Simulation summary

Formula	Space group	Theory	Result
BaPtSn2Sb	I4mm	r²SCAN	net magnetic moment 0.00 μB per atom
AlSiCN	P3m1	r²SCAN	density 3.24 g/cm³; energy above competing phases 33 meV/atom; cohesive energy 6.10 eV/atom
MnFe4F15	C2	a test of r2SCAN+U's magnetic order (no splitting calculated)	mean altermagnetic splitting in HSE06 0.000 eV
Ti3Ru	Pm-3n	GGA-PBE	volume 15.8 Å³ per atom